Simulation summary

- WGeSi in I4mm, In dopant on a Ge site, 1 in 9: DFT (PBEsol) density of electronic states g(E) within roughly 0.4 eV on either side of the Fermi level 0.221 states/eV per atom